{"formula": "3-layer stack of WSi2N4 in AbBcBbA CaAbAaC AcCbCcA stacking", "case": "stacking written from the bottom layer up, anion sites capitalized", "xc": "DFT-LDA", "remark": "not checked against measurements; the LDA lacks long-range dispersion", "interlayer binding energy per van der Waals gap [meV/Å²]": 11.23}